CaCuSb in No. 194, fixed CaCuAs cell / PBEsol+D3 / electronic DOS in a window of about ±0.2 eV centered on the Fermi energy: 0.219 states/eV per atom
TaZn in No. 123 / r2SCAN+SOC / electronic DOS in a window of about ±0.2 eV centered on the Fermi energy: 0.392 states/eV per atom / mean carrier speed at the Fermi energy: 6.692 10⁵ m/s / Drude plasma energy ħω_p averaged over directions: 5.779 eV / ħω_p,ab: 6.581 eV / directionally averaged resistivity–mean free path product: 10.73 10⁻¹⁶ Ω m² / bulk resistivity × MFP, basal plane: 8.478 10⁻¹⁶ Ω m²
AuAl in No. 187 / hybrid DFT (HSE06) / electronic DOS in a window of about ±0.2 eV centered on the Fermi energy: 0.241 states/eV per atom / mean carrier speed at the Fermi energy: 13.28 10⁵ m/s
Hf6PtAl2 in P-62m, -1% biaxial strain in the (11-20) plane / HISS / electronic DOS in a window of about ±0.2 eV centered on the Fermi energy: 0.512 states/eV per atom / strain energy Es: 2.943 meV atom⁻¹ / mean in-plane stress σ∥ (positive = tensile): -2.458 GPa
Sr2Rh in No. 225 / WC+SOC / electronic DOS in a window of about ±0.2 eV centered on the Fermi energy: 0.951 states/eV per atom / mean carrier speed at the Fermi energy: 3.314 10⁵ m/s
HfGeS2 in No. 166 / hybrid DFT (HSE06) / electronic DOS in a window of about ±0.2 eV centered on the Fermi energy: 0.374 states/eV per atom / mean carrier speed at the Fermi energy: 7.528 10⁵ m/s
NbAu2 in No. 139 / DFT (r2SCAN) / electronic DOS in a window of about ±0.2 eV centered on the Fermi energy: 0.643 states/eV per atom / mean carrier speed at the Fermi energy: 3.862 10⁵ m/s
TaCu3Zn2 in No. 123 / DFT (r2SCAN) / electronic DOS in a window of about ±0.2 eV centered on the Fermi energy: 0.384 states/eV per atom / Drude plasma energy ħω_p averaged over directions: 6.590 eV / ħω_p,ab: 7.337 eV / c-axis Drude plasma frequency: 4.755 eV / directionally averaged resistivity–mean free path product: 8.997 10⁻¹⁶ Ω m² / bulk resistivity × MFP, basal plane: 7.167 10⁻¹⁶ Ω m²
LiZrBi in No. 129, fixed ScZrBi cell / hybrid DFT (HSE06) / electronic DOS in a window of about ±0.2 eV centered on the Fermi energy: 0.609 states/eV per atom
FrNaCuPo2 in No. 119 / rev-vdW-DF2 / electronic DOS in a window of about ±0.2 eV centered on the Fermi energy: 0.690 states/eV per atom
LaAlGe in No. 187 / DFT (LDA) / electronic DOS in a window of about ±0.2 eV centered on the Fermi energy: 0.160 states/eV per atom
Hf2Ru in No. 139 / LDA (VWN) / electronic DOS in a window of about ±0.2 eV centered on the Fermi energy: 1.032 states/eV per atom / mean carrier speed at the Fermi energy: 3.261 10⁵ m/s
Cd2CoSn in P63/mmc / DFT (LDA) / electronic DOS in a window of about ±0.2 eV centered on the Fermi energy: 0.368 states/eV per atom
LaInAlGe2 in No. 156 / DFT-PBEsol / electronic DOS in a window of about ±0.2 eV centered on the Fermi energy: 0.397 states/eV per atom / Drude plasma energy ħω_p averaged over directions: 3.899 eV / ħω_p,ab: 4.652 eV / c-axis Drude plasma frequency: 1.521 eV / directionally averaged resistivity–mean free path product: 21.25 10⁻¹⁶ Ω m² / bulk resistivity × MFP, basal plane: 15.33 10⁻¹⁶ Ω m²
HfScCu in No. 129 / revTPSS / electronic DOS in a window of about ±0.2 eV centered on the Fermi energy: 1.252 states/eV per atom
Au5Ag in No. 123 / DFT (LDA) / electronic DOS in a window of about ±0.2 eV centered on the Fermi energy: 0.302 states/eV per atom